{"formula": "alpha-Al2O3", "case": "vacancy–lanthanum complex (VO–LaAl), charge +1, spin 1/2, about C1 symmetry, nucleus: Al with 5 O at 1.78 to 2.00 Å, 2.94 Å from the atom with the most spin", "xc": "hybrid DFT (HSE06)", "remark": "the sign means little, as η is near 1", "²⁷Al quadrupolar coupling constant [MHz]": 4.07, "asymmetry parameter of the electric-field-gradient (EFG) tensor": 0.90}
{"formula": "wurtzite AlN", "sg": "P63mc", "case": "Zn on Al's site next to a vacancy of Al, charge 0, spin 1, about Cs symmetry, nucleus: Al with 4 N at 1.87 to 1.88 Å, 5.11 Å from the atom with the most spin, mean of 2 alike", "xc": "PBEsol on HSE06 geometries", "remark": "the ground state is unsure; may be spin-contaminated", "²⁷Al quadrupolar coupling constant [MHz]": 2.67, "N↑ − N↓ in the atom's Voronoi cell [electrons]": 0.002}